| Compound | Space group | System | Theory | Remark | Calculated widest band gap in the vicinity of the Fermi level [eV] |
|---|---|---|---|---|---|
| CuH3NCl | I213 | neutral N-on-Cl antisite, 48-atom cell | DD-r²SCANH | doubtful | 3.922 |